Relaxed structures from a DFT study of these cases:
- the etch step (*Ge)(*Si)(*SiF)GeF + F2(g) → (*Si)(*SiF)GeF2 + *GeF (F2 breaking the Ge-Ge back bond) on Si0.5Ge0.5(100)-(2×1), with one F on each dimer atom
- the etch step F2(g) → F (on a further Ge) + F (on the site's neighbour Ge and a further Si), with the surface's Ge-Si parted (the first reaction of F2 near the Ge-Ge back bond of (*Ge)(*Si)(*SiF)GeF) on Si0.5Ge0.5(100)-(2×1), with one F on each dimer atom

They can include metastable forms, forms that only their symmetry keeps from distorting, and reference structures, such as a clean host or a free molecule. Many lattices were held, and may come from another functional. Learned potentials proposed many of the starting structures, and made any amorphous part.

A slab (10 F, 28 Ge, 16 H and 28 Si atoms), relaxed in r2SCAN+rVV10 with the first 32 atoms held:
82
Lattice="11.0667 0 0 0 11.0667 0 0 0 25" pbc="T T F"
H 3.598 0.842 6.015
H 9.121 0.841 6.005
H 4.704 1.916 6.021
H 10.257 1.954 6.036
H 0.807 3.582 6.037
H 6.372 3.599 6.016
H 1.93 4.685 6.029
H 7.483 4.721 6.046
H 9.133 6.326 6.044
H 3.584 6.371 6
H 4.724 7.489 6.036
H 10.237 7.505 6.044
H 0.831 9.102 6.049
H 6.342 9.119 6.042
H 1.928 10.234 6.016
H 7.467 10.225 6.018
Ge 2.767 0 6.959
Ge 8.3 0 6.959
Si 0 2.767 6.959
Ge 5.533 2.767 6.959
Ge 2.767 5.533 6.959
Si 8.3 5.533 6.959
Si 0 8.3 6.959
Si 5.533 8.3 6.959
Si 1.383 1.383 8.343
Ge 6.917 1.383 8.343
Si 4.15 4.15 8.343
Ge 9.683 4.15 8.343
Si 1.383 6.917 8.343
Si 6.917 6.917 8.343
Ge 4.15 9.683 8.343
Ge 9.683 9.683 8.343
Si 2.741 2.787 9.666
Si 0.061 5.513 9.701
Ge 5.562 5.507 9.726
Ge 2.745 8.279 9.742
Si 8.257 8.301 9.681
Si 5.542 11.06 9.727
Ge 11.066 0.045 9.774
Ge 8.314 2.755 9.804
Ge 4.152 1.425 11.029
Ge 9.64 6.874 10.983
Si 1.385 4.115 11.104
Si 6.886 4.111 11.132
Si 1.399 9.696 11.089
Si 9.718 1.417 11.231
Ge 4.177 6.92 11.189
Ge 6.915 9.669 11.157
Si 2.772 0.009 12.37
Si 8.252 5.536 12.376
Ge 10.986 8.316 12.399
Ge 5.364 2.921 12.545
Ge 8.337 0.01 12.625
Si 0.062 2.785 12.567
Ge 2.822 5.391 12.583
Si 5.528 8.315 12.614
Ge 1.619 7.178 13.712
Si 1.46 1.328 13.825
Ge 9.66 4.246 13.85
Si 6.93 6.852 13.829
Si 4.17 9.842 13.822
Ge 6.816 1.452 13.877
Si 9.772 9.664 13.948
Ge 3.999 4.375 14.484
Si 5.065 0.488 15.139
Ge 7.768 3.311 15.095
Ge 8.675 7.877 15.108
Ge 2.339 9.03 15.119
Si 0.498 10.668 15.103
Ge 3.263 2.16 15.2
Si 6.133 5.139 15.244
Si 10.081 5.927 15.495
F 0.593 6.381 15.48
F 3.066 5.493 15.622
F 0.11 0.002 16.595
F 5.428 11.061 16.611
F 8.302 2.849 16.696
F 8.069 8.435 16.651
F 2.728 8.5 16.727
F 2.644 2.191 16.839
F 6.074 5.641 16.757
F 9.868 5.4 16.965

A slab (10 F, 28 Ge, 16 H and 28 Si atoms), relaxed in r2SCAN+rVV10 with the first 32 atoms held:
82
Lattice="11.0667 0 0 0 11.0667 0 0 0 25" pbc="T T F"
H 3.598 0.842 6.015
H 9.121 0.841 6.005
H 4.704 1.916 6.021
H 10.257 1.954 6.036
H 0.807 3.582 6.037
H 6.372 3.599 6.016
H 1.93 4.685 6.029
H 7.483 4.721 6.046
H 9.133 6.326 6.044
H 3.584 6.371 6
H 4.724 7.489 6.036
H 10.237 7.505 6.044
H 0.831 9.102 6.049
H 6.342 9.119 6.042
H 1.928 10.234 6.016
H 7.467 10.225 6.018
Ge 2.767 0 6.959
Ge 8.3 0 6.959
Si 0 2.767 6.959
Ge 5.533 2.767 6.959
Ge 2.767 5.533 6.959
Si 8.3 5.533 6.959
Si 0 8.3 6.959
Si 5.533 8.3 6.959
Si 1.383 1.383 8.343
Ge 6.917 1.383 8.343
Si 4.15 4.15 8.343
Ge 9.683 4.15 8.343
Si 1.383 6.917 8.343
Si 6.917 6.917 8.343
Ge 4.15 9.683 8.343
Ge 9.683 9.683 8.343
Si 2.741 2.794 9.665
Si 0.061 5.511 9.706
Ge 5.535 5.529 9.738
Si 8.261 8.301 9.68
Si 5.545 11.062 9.731
Ge 0.013 0.031 9.767
Ge 8.314 2.756 9.792
Ge 2.749 8.274 9.753
Ge 4.141 1.427 11.033
Ge 9.678 6.913 10.987
Si 1.397 4.117 11.113
Si 6.89 4.132 11.11
Si 1.397 9.684 11.097
Si 9.7 1.398 11.2
Ge 4.141 6.899 11.242
Ge 6.91 9.663 11.157
Si 8.293 5.548 12.353
Ge 11.036 8.317 12.431
Si 2.792 11.048 12.371
Si 0.092 2.721 12.526
Ge 5.404 2.914 12.52
Ge 8.328 0.02 12.612
Si 5.553 8.287 12.624
Ge 2.728 5.443 12.659
Ge 9.609 4.106 13.723
Si 1.462 1.275 13.826
Si 6.986 6.827 13.84
Si 4.135 9.756 13.821
Ge 6.8 1.446 13.907
Si 9.755 9.683 13.926
Ge 1.221 6.895 13.995
Ge 3.933 4.378 14.553
Si 5.023 0.42 15.147
Ge 8.7 7.901 15.134
Ge 2.275 8.871 15.065
Si 0.505 10.609 15.101
Ge 3.251 2.115 15.211
Ge 7.779 3.335 15.153
Si 6.114 5.15 15.258
F 2.91 5.335 15.737
Si 10.679 6.633 15.785
F 10.447 5.182 16.389
F 7.935 8.547 16.573
F 0.137 11.041 16.589
F 5.42 11.034 16.619
F 2.841 8.558 16.682
F 8.28 2.867 16.753
F 6.057 5.672 16.764
F 2.647 2.151 16.852
F 0.176 7.515 16.979

A slab (10 F, 28 Ge, 16 H and 28 Si atoms), relaxed in r2SCAN+rVV10 with the first 32 atoms held:
82
Lattice="11.0667 0 0 0 11.0667 0 0 0 25" pbc="T T F"
H 3.598 0.842 6.015
H 9.121 0.841 6.005
H 4.704 1.916 6.021
H 10.257 1.954 6.036
H 0.807 3.582 6.037
H 6.372 3.599 6.016
H 1.93 4.685 6.029
H 7.483 4.721 6.046
H 9.133 6.326 6.044
H 3.584 6.371 6
H 4.724 7.489 6.036
H 10.237 7.505 6.044
H 0.831 9.102 6.049
H 6.342 9.119 6.042
H 1.928 10.234 6.016
H 7.467 10.225 6.018
Ge 2.767 0 6.959
Ge 8.3 0 6.959
Si 0 2.767 6.959
Ge 5.533 2.767 6.959
Ge 2.767 5.533 6.959
Si 8.3 5.533 6.959
Si 0 8.3 6.959
Si 5.533 8.3 6.959
Si 1.383 1.383 8.343
Ge 6.917 1.383 8.343
Si 4.15 4.15 8.343
Ge 9.683 4.15 8.343
Si 1.383 6.917 8.343
Si 6.917 6.917 8.343
Ge 4.15 9.683 8.343
Ge 9.683 9.683 8.343
Si 2.727 2.807 9.672
Si 0.054 5.516 9.707
Ge 5.534 5.529 9.731
Ge 2.749 8.281 9.745
Si 8.261 8.299 9.686
Si 5.544 11.055 9.721
Ge 0.003 0.039 9.769
Ge 8.326 2.745 9.789
Ge 4.114 1.393 11.009
Ge 9.67 6.905 11.002
Si 1.376 4.128 11.125
Si 6.93 4.158 11.082
Si 1.4 9.698 11.084
Si 9.715 1.402 11.218
Ge 4.151 6.917 11.218
Ge 6.907 9.666 11.157
Ge 5.53 2.782 12.42
Si 8.28 5.54 12.373
Ge 11.062 8.317 12.414
Si 2.768 11.056 12.393
Si 0.045 2.763 12.551
Ge 2.728 5.487 12.621
Si 5.53 8.307 12.617
Ge 8.339 11.063 12.616
Si 1.429 1.304 13.831
Ge 9.671 4.221 13.844
Si 6.959 6.855 13.826
Si 4.111 9.758 13.848
Si 9.77 9.656 13.925
Ge 6.841 1.393 13.961
Ge 4.215 4.122 14.007
Ge 1.3 6.943 13.979
Si 5.007 0.425 15.144
Ge 3.265 2.17 15.129
Ge 7.788 3.322 15.11
Si 6.091 5.103 15.13
Si 10.502 6.039 15.147
Ge 8.789 7.793 15.061
Ge 2.255 8.886 15.098
Si 0.491 10.621 15.098
F 5.842 5.537 16.648
F 0.134 11.048 16.593
F 5.369 11.061 16.635
F 10.737 5.623 16.671
F 8.275 8.207 16.681
F 2.721 8.533 16.747
F 2.757 2.518 16.765
F 8.255 2.966 16.757
F 2.051 5.495 16.924
F 3.46 5.554 16.934

A slab (10 F, 28 Ge, 16 H and 28 Si atoms), relaxed in r2SCAN+rVV10 with the first 32 atoms held:
82
Lattice="11.0667 0 0 0 11.0667 0 0 0 25" pbc="T T F"
H 3.598 0.842 6.015
H 9.121 0.841 6.005
H 4.704 1.916 6.021
H 10.257 1.954 6.036
H 0.807 3.582 6.037
H 6.372 3.599 6.016
H 1.93 4.685 6.029
H 7.483 4.721 6.046
H 9.133 6.326 6.044
H 3.584 6.371 6
H 4.724 7.489 6.036
H 10.237 7.505 6.044
H 0.831 9.102 6.049
H 6.342 9.119 6.042
H 1.928 10.234 6.016
H 7.467 10.225 6.018
Ge 2.767 0 6.959
Ge 8.3 0 6.959
Si 0 2.767 6.959
Ge 5.533 2.767 6.959
Ge 2.767 5.533 6.959
Si 8.3 5.533 6.959
Si 0 8.3 6.959
Si 5.533 8.3 6.959
Si 1.383 1.383 8.343
Ge 6.917 1.383 8.343
Si 4.15 4.15 8.343
Ge 9.683 4.15 8.343
Si 1.383 6.917 8.343
Si 6.917 6.917 8.343
Ge 4.15 9.683 8.343
Ge 9.683 9.683 8.343
Si 2.74 2.771 9.652
Si 0.045 5.521 9.697
Ge 5.533 5.545 9.732
Ge 2.75 8.288 9.745
Si 8.247 8.305 9.7
Si 5.539 11.052 9.729
Ge 0.012 0.04 9.775
Ge 8.332 2.745 9.792
Ge 4.114 1.379 11.035
Si 1.351 4.068 11.048
Ge 9.674 6.919 11.011
Si 6.944 4.179 11.071
Si 1.433 9.721 11.098
Si 9.715 1.392 11.224
Ge 4.149 6.938 11.227
Ge 6.87 9.659 11.19
Ge 5.557 2.791 12.392
Si 8.272 5.569 12.387
Ge 0.024 8.346 12.413
Si 0.034 2.772 12.55
Ge 2.742 5.374 12.476
Si 2.77 11.065 12.464
Ge 8.343 11.047 12.62
Si 5.48 8.33 12.706
Ge 9.641 4.226 13.85
Ge 1.197 6.691 13.773
Si 1.417 1.348 13.859
Ge 6.88 1.433 13.933
Ge 4.213 4.117 13.947
Si 6.951 6.869 13.862
Si 9.77 9.626 13.937
Si 4.117 9.843 13.99
F 2.487 7.511 14.735
Ge 3.285 2.216 15.143
Ge 7.751 3.355 15.119
Si 6.028 5.123 15.126
Ge 8.797 7.771 15.111
Si 5.086 0.539 15.178
Si 10.497 5.99 15.202
Si 0.329 10.77 15.161
Ge 2.406 9.612 15.728
F 10.779 0.319 16.498
F 5.615 0.125 16.621
F 5.671 5.546 16.619
F 2.778 2.808 16.7
F 10.904 5.575 16.679
F 8.305 8.216 16.727
F 2.906 11.057 16.676
F 8.238 3.001 16.758
F 2.398 8.519 17.064
